Calculations on Ba2Si3O8 (#4) (-0.75% isotropic strain within the (001) plane) with HSEsol+SOC (remark: doubtful) yield a hole mass (harmonic mean over directions) of 4.966 m_e.

Calculations on Sr2BiI (Imma) with HSE06 (remark: doubtful: it includes the strain energy of another functional's geometry) yield an energy relative to the R-3m order of 37.20 meV/atom.

Calculations on Xe (Fm-3m) (at 4 GPa) with r2SCAN+rVV10 yield a volume of 41.5 Å³ per atom.

Calculations on CuY3O (#127) with v2-sregTM yield a calculated band gap of 0.00 eV.

Calculations on Na4Co3IrTe8 (R-3m) with r2SCAN+rVV10 yield a calculated band gap of 0.00 eV.

Calculations on Ni5Fe3 (#166) (+0.8% isotropic strain within the (0001) plane) with PBEsol yield a lattice constant a of 2.487 Å, a lattice constant c of 48.36 Å, a density of 8.862 g/cm³, a mean distance to the nearest neighbour of 2.466 Å, a shortest distance from Ni to its first shell of neighbours of 2.461 Å and a longest distance from Ni to its first shell of neighbours of 2.487 Å.

Calculations on AgRbSiH6 (#149) with PBEsol yield a formation energy of 0.09 eV per atom.

With PBEsol, we obtain for Sn2InAg6 (#12) (remark: doubtful) a lattice constant c of 9.189 Å.

Calculations on IrMn5 (#38) (using the Mn5Ni cell parameters) with LDA yield a calculated band gap of 0.00 eV.

Calculations on C14H14Cl2N2O4Pt (#15) (at 1.5 GPa) with r2SCAN+D3(BJ) yield a calculated smallest direct gap of 2.361 eV.

Calculations on Au4TaMg3 (#123) with r²SCAN yield a volume of 17.4 Å³ per atom.

With PBEsol, we obtain for PtPdFe4B4 (#83) (ferromagnetic (001) planes stacked antiferromagnetically) a volume of 9.5 Å³ per atom.